Q: What does DFT-PBEsol give for a Cu_Co (q = 0) center in Cu3Ni4Co in No. 10 (periodic cell with 32 atoms)?
A: The near-Fermi-level density of states (DOS, window half-width ≈ 0.4 eV) is 1.228 states/eV per atom, the spin polarization near the Fermi level is -42.14 %, the net spin magnetization integrated over the cell is 10.61 μ_B and the largest on-site spin moment is 1.741 μ_B.

Q: What does DFT-r2SCAN give for a H_i (q = 0) center in Sn2Ni in No. 225 (periodic cell with 24 atoms)?
A: The near-Fermi-level density of states (DOS, window half-width ≈ 0.4 eV) is 0.347 states/eV per atom.

Task: estimate the DFT-HSE06 result for Pd substituting for Cu (site 6 of 6) in Cu11Sb3 in Pm (1 in 22).
Answer: near-Fermi-level density of states (DOS, window half-width ≈ 0.4 eV) 0.188 states/eV per atom

Q: What does SCAN give for a Pt_Ir center in ZnIrMg6 in No. 139 (Pt doping level: 20%)?
A: The near-Fermi-level density of states (DOS, window half-width ≈ 0.4 eV) is 0.307 states/eV per atom.

Q: What does r2SCAN-L give for a Ni_Ti center in Co7Ti4Ge6 in No. 229 (Ni doping level: 12.5%)?
A: The near-Fermi-level density of states (DOS, window half-width ≈ 0.4 eV) is 0.656 states/eV per atom.

Task: estimate the DFT-HSE06 result for Mn2VTiS8 in No. 2.
Answer: near-Fermi-level density of states (DOS, window half-width ≈ 0.4 eV) 0.090 states/eV per atom, spin polarization near the Fermi level 83.58 % and largest on-site spin moment 3.407 μ_B

Q: What does r2SCAN-L give for CuSc2Si3 in No. 69?
A: The near-Fermi-level density of states (DOS, window half-width ≈ 0.4 eV) is 0.353 states/eV per atom.

Q: What does optPBE-vdW give for a S_Se center (6-fold site) in ZrSc6Se8 in No. 139 (on 1 of 16 sublattice sites)?
A: The near-Fermi-level density of states (DOS, window half-width ≈ 0.4 eV) is 0.567 states/eV per atom.

Q: What does HSEsol give for A15 Mo3Ge?
A: The near-Fermi-level density of states (DOS, window half-width ≈ 0.4 eV) is 0.393 states/eV per atom.

Q: What does DFT-r2SCAN give for RhMg2Ca in No. 62?
A: The near-Fermi-level density of states (DOS, window half-width ≈ 0.4 eV) is 0.481 states/eV per atom.

Q: What does MN15-L give for In2Zr8C3N3 in No. 164?
A: The near-Fermi-level density of states (DOS, window half-width ≈ 0.4 eV) is 0.260 states/eV per atom.

Task: estimate the DFT-PBEsol result for Ir4MnY2Si3 in No. 115 (remark: not the ground state).
Answer: near-Fermi-level density of states (DOS, window half-width ≈ 0.4 eV) 0.595 states/eV per atom, spin polarization near the Fermi level -9.70 % and largest on-site spin moment 1.666 μ_B

Task: estimate the DFT-PBEsol result for Ni substituting for Co (site 5 of 10) in Co5Cu2 in P3m1 (10% Ni).
Answer: near-Fermi-level density of states (DOS, window half-width ≈ 0.4 eV) 0.854 states/eV per atom, spin polarization near the Fermi level -53.71 %, net spin magnetization integrated over the cell 14.88 μ_B and largest on-site spin moment 1.652 μ_B

Q: What does DFT-PBEsol give for WMo4Ge10 in Fmmm?
A: The near-Fermi-level density of states (DOS, window half-width ≈ 0.4 eV) is 0.262 states/eV per atom.

Q: What does rVV10 give for a Sb_W center (site 1 of 3) in W3NbSe7Te in No. 156 (on 1 of 9 sublattice sites)?
A: The near-Fermi-level density of states (DOS, window half-width ≈ 0.4 eV) is 0.366 states/eV per atom.

Task: estimate the DFT-r2SCAN result for Sb substituting for P (4-fold site) in MoP2 in Cmc21 (1 in 24).
Answer: near-Fermi-level density of states (DOS, window half-width ≈ 0.4 eV) 0.169 states/eV per atom

Task: estimate the DFT-PBEsol result for a V_W (q = 0) center in SnMoW in No. 139 (periodic cell with 30 atoms).
Answer: near-Fermi-level density of states (DOS, window half-width ≈ 0.4 eV) 0.509 states/eV per atom

Q: What does r2SCAN+D3(BJ)-ATM give for a Nb_Ti center in corundum-type Ti2O3 in No. 167 (on 1 of 16 sublattice sites)?
A: The near-Fermi-level density of states (DOS, window half-width ≈ 0.4 eV) is 0.528 states/eV per atom.

Q: What does DFT-PBEsol give for NiCo5Mn6 in No. 71?
A: The near-Fermi-level density of states (DOS, window half-width ≈ 0.4 eV) is 0.893 states/eV per atom, the spin polarization near the Fermi level is 58.98 %, the shear modulus (VRH average) is 110.8 GPa, the Young's modulus (Voigt–Reuss–Hill average) is 283.2 GPa, the largest on-site spin moment is 2.903 μ_B and the Poisson's ratio (Voigt–Reuss–Hill average) is 0.278.

Task: estimate the DFT-HSE06 result for ZrScLa2As4 in No. 10.
Answer: near-Fermi-level density of states (DOS, window half-width ≈ 0.4 eV) 0.235 states/eV per atom

Task: estimate the DFT-r2SCAN result for Ni5Rh3 in No. 65.
Answer: near-Fermi-level density of states (DOS, window half-width ≈ 0.4 eV) 1.137 states/eV per atom, spin polarization near the Fermi level -50.96 % and largest on-site spin moment 0.939 μ_B

Task: estimate the DFT (LDA) result for Bi substituting for Ge (site 2 of 6) in PbSi5Ge6 in P3m1 (1 in 18).
Answer: near-Fermi-level density of states (DOS, window half-width ≈ 0.4 eV) 0.260 states/eV per atom

Task: estimate the HSE12s result for a V_Pt (q = 0) center (site 5 of 5) in Pt14MoNb in No. 123 (periodic cell with 32 atoms).
Answer: near-Fermi-level density of states (DOS, window half-width ≈ 0.4 eV) 0.592 states/eV per atom

Task: estimate the HISS result for Pd3Se2 in No. 155.
Answer: near-Fermi-level density of states (DOS, window half-width ≈ 0.4 eV) 0.290 states/eV per atom

Q: What does r2SCAN+SOC give for a Lu_Ba center in Nb5Ba2O9 in No. 123 (on 1 of 4 sublattice sites)?
A: The near-Fermi-level density of states (DOS, window half-width ≈ 0.4 eV) is 0.236 states/eV per atom.

Task: estimate the GAM result for RuFeK2O6 in No. 166.
Answer: near-Fermi-level density of states (DOS, window half-width ≈ 0.4 eV) 0.483 states/eV per atom, spin polarization near the Fermi level 1.25 % and largest on-site spin moment 3.415 μ_B

Task: estimate the OFR2 result for Y2AuAg3 in P4mm.
Answer: near-Fermi-level density of states (DOS, window half-width ≈ 0.4 eV) 0.366 states/eV per atom

Task: estimate the DFT-r2SCAN result for a Sn_Al center (7-fold site) in Al7Ag2Mg3 in No. 166 (on 1 of 28 sublattice sites) (remark: doubtful).
Answer: near-Fermi-level density of states (DOS, window half-width ≈ 0.4 eV) 0.313 states/eV per atom

Q: What does EV93 give for a neutral Pt vacancy (13-fold site) in Ba3Pt7B2 in C2/m (36-atom cell)?
A: The near-Fermi-level density of states (DOS, window half-width ≈ 0.4 eV) is 0.305 states/eV per atom.

Q: What does DFT-HSE06 give for a N_i (q = 0) center in Hf5ScN5 in No. 2 (periodic cell with 33 atoms)?
A: The near-Fermi-level density of states (DOS, window half-width ≈ 0.4 eV) is 0.232 states/eV per atom.

Q: What does DFT-HSE06 give for NiPtPdTe6 in No. 149?
A: The near-Fermi-level density of states (DOS, window half-width ≈ 0.4 eV) is 0.344 states/eV per atom.

Q: What does DFT-PBEsol give for a Sb_Pb center in PbAu2Y2 in No. 136 (on 1 of 8 sublattice sites)?
A: The near-Fermi-level density of states (DOS, window half-width ≈ 0.4 eV) is 0.479 states/eV per atom.